r²SCAN-D4//ωB97X-D3(BJ) predicts that the reactant complex of the gas-phase reaction Si(CH3)2(N(CH3)2)2 + Si(OH)(CH3)(OSiH3)2 → Si(CH3)(OSiH3)2(OSi(CH3)2(N(CH3)2)) + HN(CH3)2 (singlet; second reactant: a molecular model of a silanol beside a methyl; surface modeled: a low-k organosilicate) (remark: not checked against measurements) has an enthalpy at 298 K relative to the separated reactants of -50.2 kJ/mol.
PBEsol gives interstitial F at the coincidence interface of B20 CoSi(001) with N-terminated TiN(111) (solute coverage 1 atom per 1.15 nm², 6:15 coincidence cell, 0° rotation, TiN strained 1.5% and -2.4%) (remark: the same calculation in r2SCAN missed its lab check; an idealized interface, with no sites tried inside the TiN; the interface was relaxed in a higher electronic state) a Rice-Wang change in the work of separation per solute atom (negative if embrittling) (solute on the CoSi fracture surface) of -3.13 eV.
B2GP-PLYP-D3(BJ)//ωB97X-D3(BJ) gives the gas-phase dissociative ionization e⁻ + ZnPh2 → ZnPh⁺ + Ph + 2 e⁻ (remark: not checked against measurements) a thermochemical threshold energy at 0 K of 10.66 eV.
rev-vdW-DF2//r²SCAN+rVV10 predicts that the reaction CH3* + H* → CH4(g) (recombinative desorption) at two top atoms that surface each other across a trough (Ga-CH3 and As-H) on otherwise clean (110)-oriented GaAs surface (in-plane supercell area 1.35 nm²) (remark: r2SCAN+rVV10 missed its lab check on barriers) has an activation barrier of 1.06 eV and a reverse barrier (from the adsorbed products) of 1.87 eV.
r²SCAN+rVV10 gives Lu/Nb co-doped tetragonal HfO2 (P42/nmc) with 6.25% Lu and 6.25% Nb on the cation sites (zero external stress, random alloy modelled by one Hf28Lu2Nb2O64 SQS) (remark: the tetragonal cell is distorted, and is tetragonal only on average) an effective coordination number of Lu of 7.4, a mean bond length of Lu of 2.271 Å, an effective coordination number of Hf of 6.6, a mean bond length of Hf of 2.134 Å, an effective coordination number of Nb of 4.5 and a mean bond length of Nb of 1.928 Å.
harmonic transition-state theory on rev-vdW-DF2 predicts that cyclo[C(C(C)(CH3))CHCHC(CH2)CHCH](ads) + O(ads) → cyclo[C(C(C)(CH3))CHCHC(CH)CHCH](ads) + OH(ads) on Ru(10-11) (remark: this method missed its lab check on barriers) has a log10 of the forward rate constant in s⁻¹ (200 °C, per site at unit coverages) of 0.0, a log10 of the forward rate constant in s⁻¹ (300 °C, per site at unit coverages) of 2.2, a log10 of the forward rate constant in s⁻¹ (400 °C, per site at unit coverages) of 3.8 and a log10 of the backward rate constant in s⁻¹ (300 °C, per site at unit coverages) of 6.7.
r2SCAN gives a Zn atom (bonded to 4 O; 2.74 Å from the defect) at an O vacancy (charge +2; the missing O was bonded to 1 In, 1 Ga and 1 Zn; nearest metals Ga at 2.2 Å, In at 2.3 Å, Zn at 2.3 Å, Zn at 2.7 Å and Zn at 3.2 Å) in a-InGaZnO4 obtained at a quenching rate of 3 K ps⁻¹ (remark: such values missed their lab check; a learned potential made the glass) a quadrupole coupling C_Q of ⁶⁷Zn of 25.3 MHz and a field-gradient asymmetry η of 0.72.
harmonic transition-state theory on rev-vdW-DF2 gives dissociation of adsorbed Al(C2H5)2I into Al(C2H5)2* and I* on Al-terminated θ-CuAl2(001) (remark: this method missed its lab check on barriers) a log10 of the forward rate constant in s⁻¹ (200 °C) of 10.7, a log10 of the forward rate constant in s⁻¹ (300 °C) of 11.0, a log10 of the forward rate constant in s⁻¹ (400 °C) of 11.2, a log10 of the backward rate constant in s⁻¹ (300 °C, per site at unit coverages) of 12.9 and a log10 of the reaction probability per collision from the gas (300 °C) of 0.0.
harmonic transition-state theory on RPBE//rev-vdW-DF2 gives the reaction Rh(CH2CHCHCH2)(Cp)* → Rh(CH2CHCCH2)(Cp)* + H* on Rh(211) a log10 of the forward rate constant in s⁻¹ (200 °C) of 1.8, a log10 of the forward rate constant in s⁻¹ (300 °C) of 3.7, a log10 of the forward rate constant in s⁻¹ (400 °C) of 5.1, a log10 of the backward rate constant in s⁻¹ (300 °C, per site at unit coverages) of -2.9 and a log10 of the reaction probability per collision from the gas (300 °C) of -2.6.
r2SCAN predicts that an O atom (bonded to 1 In and 3 Zn; 3.68 Å from the defect) at interstitial H (charge +1; as a hydroxyl; nearest metals Zn at 2.4 Å, In at 2.5 Å, In at 2.8 Å, In at 3.0 Å and In at 3.1 Å) in amorphous InGaZnO_x (In/Ga/Zn molar ratio 5/1/3) (remark: such values missed their lab check; a learned potential made the glass) has a quadrupole coupling C_Q of ¹⁷O of -1.98 MHz and a field-gradient asymmetry η of 0.86.
r²SCAN-D4//ωB97X-D3(BJ) gives the electron-induced loss of a singly charged oxygen cation from gas-phase WOF leaving neutral WF and 2 free electrons (remark: not checked against measurements) a thermochemical threshold energy at 0 K of 21.52 eV.
HSE06 on r²SCAN geometries predicts that an H atom (neighbours Ga at 1.62 Å (which has 4 O); nearest O at 2.58 and 2.63 Å) at an O vacancy holding one H (charge -1; as H on metal; the missing O was bonded to 3 Ga; nearest metals Ga at 1.8 Å, Ga at 2.4 Å, Ga at 2.5 Å, Ga at 2.6 Å and Zn at 3.0 Å) in Ga-Zn-O in the amorphous phase (Ga:Zn at. ratio 2:1) (remark: such values missed their lab check, which had only other elements; a learned potential made the glass; metals trap two of the electrons, and in HSE06 such forms are almost never as stable as charge +1) has a quadrupole coupling C_Q of ²H of 0.061 MHz and a field-gradient asymmetry η of 0.12.
PBEsol ΔSCF on r²SCAN+rVV10 geometries gives an O atom (in C6H15O3Ti; bonded to C and Ti, and to Ti of the surface) of the adsorbed product of the step O-Ti(OiPr)3* + H2O → O-Ti(OH)(OiPr)2* + iPrOH (earlier: Ti(OiPr)4 binds at O-H and loses OiPr as iPrOH) on hydroxyl-covered anatase TiO2(001) with a terminal OH density of 4.7 × 10¹⁴ cm⁻² (surface coverage 0.78 nm⁻²) (remark: its lab check passed, but had no case like this; the real surface's full reconstruction is left out; the product may have lower forms) a core-level O 1s binding energy (from the vacuum level of the adsorbate-free surface, calibrated to one measured line) of 536.80 eV and a core-level O 1s binding-energy shift (relative to the substrate's own line) of 1.11 eV.
ωB97M-V//ωB97X-D3(BJ) predicts that the gas-phase dissociation CuCp(CO)⁻ → Cu(CO)⁻ (as loosely held pieces) + Cp (remark: not checked against measurements; a ground state's spin is unsure; the ion is at best metastable) has a dissociation energy at 0 K of 2.85 eV.
r2SCAN gives barium interstitial in amorphous Si3N4 (in the +2 charge state, mean over the most stable site of each cell) (remark: this method missed its lab check; a learned potential made the glass; the guest binds to a flaw of the glass in some cells) a distance from Ba to its nearest atom of 2.54 Å.
r2SCAN gives a Zn atom (bonded to 4 O; 2.94 Å from the defect) at interstitial H (charge +1; as a hydroxyl; nearest metals Zn at 2.4 Å, Zn at 2.4 Å, Zn at 2.5 Å, Ga at 2.6 Å and Ga at 2.7 Å) in Ga-Zn-O in the amorphous phase (Ga:Zn at. ratio 1:1) (remark: not checked against measurements; a learned potential made the glass; includes a lasting rearrangement of the glass; without the cell's charged background, about 0.2 eV higher per unit of positive charge; with the core hole its sign may differ) an initial-state Zn 1s binding-energy shift (relative to its element's mean in the defect-free film) of 0.00 eV and an initial-state Zn 1s binding-energy shift (relative to the same atom without the defect) of -0.04 eV.
r²SCAN+rVV10 predicts that the band of the Ge-H stretch of GeH bonded to three Ge (2 modes per cell) at the reacting site after the step GeH4(g) → GeH3* + H* (at two bonded surface atoms (bare Ge and bare Ge)) on otherwise hydrogen-terminated Ge(110) surface (1.4 nm² per periodic cell) (remark: the product may have lower forms) has a harmonic wavenumber (intensity-weighted mean) of 2043 cm-1, an anharmonic wavenumber (Morse estimate) of 1962 cm-1 and a harmonic wavenumber with D in place of H of 1454 cm-1.
HSE06 (partly with r²SCAN force constants) + T-matrix gives a gallium-for-indium substitution (GaIn) in w-indium nitride (charge state q = 0) (remark: not checked against measurements) a resonant phonon-scattering frequency of 5.0 THz.
B2GP-PLYP-D3(BJ)//ωB97X-D3(BJ) gives the gas-phase ion-pair formation e⁻ + AlMe2(NHtBu) → AlMe2⁻ + NHtBu⁺ (rearranged) + e⁻ (remark: not checked against measurements) a thermochemical threshold energy at 0 K of 8.49 eV.
r²SCAN-D4//ωB97X-D3(BJ) predicts that the reaction Sc(SH)3(g) + e⁻ → Sc(SH)2(g) + SH⁺(g) + 2e⁻ (remark: not checked against measurements) has a thermochemical threshold energy at 0 K of 14.36 eV.
r2SCAN gives a Ga atom (bonded to 4 O; 3.87 Å from the defect) at interstitial H (charge +1; as a hydroxyl; nearest metals Zn at 2.3 Å, Zn at 2.3 Å, In at 2.6 Å, In at 2.9 Å and In at 3.0 Å) in amorphous In-Ga-Zn oxide (In:Ga:Zn = 3:1:2) (remark: such values missed their lab check; a learned potential made the glass) a quadrupole coupling C_Q of ⁷¹Ga of -15.6 MHz and a field-gradient asymmetry η of 0.70.
rev-vdW-DF2 on r²SCAN+rVV10 geometries predicts that one triplet O2 molecule in amorphous carbon hydrogenated to 36 at.% H (model composition C96H54) (at the bottleneck of one simulation cell, centered 1.8 Å from the nearest atom of the unperturbed glass, shortest guest–host contact O···H 1.86 Å) (remark: not checked against measurements; the glass is a bond-switching model; the search can miss sites where the gas takes an electron or reacts; another electronic state may be lower; a lower path may be missing) has a barrier to permeation (highest point of the easiest path through the glass, relative to the free gas) of 0.86 eV and a barrier to diffusion (highest point of the easiest path through the glass, relative to the lowest site) of 1.26 eV.
r²SCAN+rVV10 gives HfO2, o-phase, Pbca, antipolar (polar-phase (001) in-plane lattice, ε∥ = -3%, this phase in its lowest-energy epitaxial orientation) (remark: not checked against measurements) a computed band gap of 4.92 eV.
B3LYP-D4/C-PCM with no outer waters predicts that the [Cu(C6H5O7)(H2O)3]⁻ anion in water (octahedral, doublet, ligand bound by 1 alcohol OH and 2 carboxyl O, protonated at coordinated alcohol O; ligand, in any protonation state: citrate) has a highest harmonic wavenumber of 3840 cm-1.
harmonic transition-state theory on optB88-vdW//rev-vdW-DF2 predicts that the reaction CO* → C* + O* on Si-terminated hexagonal MoSi2(10-11) (remark: the same calculation in rev-vdW-DF2 missed its lab check on barriers) has a log10 of the forward rate constant in s⁻¹ (200 °C) of 0.9, a log10 of the forward rate constant in s⁻¹ (300 °C) of 2.8, a log10 of the forward rate constant in s⁻¹ (400 °C) of 4.1, a log10 of the backward rate constant in s⁻¹ (300 °C, per site at unit coverages) of -3.4 and a log10 of the reaction probability per collision from the gas (300 °C) of -1.9.
HISS predicts that carbon in an interstitial position (C_i) in beta-silicon nitride (M_tot = 0 μ_B at q = +4, M_tot = 1 μ_B at q = +3) (remark: an unsure charge correction; such barriers missed their lab check, and real ones can be far lower) has a classical capture barrier from the configuration-coordinate curves (hole capture at charge +3) of 0.17 eV and a Marcus capture barrier (hole capture at charge +3) of 0.15 eV.
HSE06 ΔSCF on r²SCAN+rVV10 geometries gives an O atom (in a molecule with no bond to the surface; bonded to C; accepting 2 H bonds from O) of intact adsorbed EtCOOH on hydroxylated α-cristobalite SiO2(101) (single silanols, 4.9 OH/nm²) (surface coverage 0.61 nm⁻²) (remark: not checked against measurements) a core-level O 1s binding-energy shift (relative to O bonded to C in gaseous EtCOOH) of -0.09 eV.
r2SCAN gives a titanium-for-aluminum substitution (TiAl) in wurtzite aluminum nitride (P63mc, No. 186) (lowest formation energy configuration for each q) (remark: not checked against measurements) a relaxation volume (charge 0) of 4.8 Å³, a slope of the formation energy with tensile biaxial strain in the (001) plane (charge 0) of -142 meV/%, a slope of the formation energy with tensile strain under uniaxial stress along [100] (charge 0, minimum over orientations) of -57 meV/% and a slope of the formation energy with tensile strain under uniaxial stress along [100] (charge 0, maximum over orientations) of -39 meV/%.
r²SCAN+rVV10 with HSE06 band edges gives a hafnium-for-indium substitution (HfIn) in indium aluminum arsenide (In3AlAs4) (P-43m, No. 215) (atomically ordered alloy, each species in equilibrium with its pure elemental phase) (remark: not checked against measurements) a formation energy with Fermi level in mid gap of -0.24 eV and a most stable charge with Fermi level in mid gap of 1 e.
HSE06-D3(BJ)//r²SCAN+rVV10 predicts that the reaction O-H* + MoO2Cl2 → O-MoO2Cl* + HCl (first ligand exchange) on Si0.5Ge0.5(100), with OH on each dimer's Si and H on its Ge, on alternate sides of the row (in-plane supercell area 1.22 nm²) (remark: not checked against measurements; one random arrangement of the alloy) has an adsorption energy before reaction (negative if bound) of -1.00 eV, a reaction energy (from the separated reactants to the separated products) of -0.61 eV, a reaction energy (from the separated reactants to the adsorbed products, before desorption) of -1.05 eV and a desorption energy of the gaseous product of 0.44 eV.
LAK ΔSCF on r²SCAN geometries predicts that a Zn atom (neighbours O at 2.00, 2.01 and 2.02 Å; H at 1.67 Å; nearest metal Zn at 2.80 Å; 1.67 Å from the defect) at interstitial H (charge -1; as H on metal; nearest metals Zn at 1.7 Å, Zn at 1.7 Å, Zn at 2.5 Å, Zn at 2.7 Å and Zn at 2.8 Å) in In-Zn-O in the amorphous phase (In:Zn at. ratio 1:3) (remark: not checked against measurements; a learned potential made the glass; usually not the lowest form at this charge; without the cell's charged background, about 0.2 eV higher per unit of positive charge) has a core-level Zn 2p binding-energy shift (relative to its element's mean in the defect-free film) of -0.04 eV.
transition-state theory on ωB97M-V//r²SCAN+rVV10 gives the ligand transfer F* + Hacac → acac* + HF, which hands acac to a top Zr atom (originally bonded to 6 F) on beta-ZrF4 (100) (1.54 nm² slab cell) (remark: r2SCAN+rVV10 missed its lab check on barriers; the products lie above the transition state) a log10 of the rate constant of crossing the barrier in s⁻¹ (from the adsorbed state, 150 °C) of 5.8, a log10 of the rate constant of crossing the barrier in s⁻¹ (from the adsorbed state, 250 °C) of 7.2 and a log10 of the rate constant of crossing the barrier in s⁻¹ (from the adsorbed state, 350 °C) of 8.1.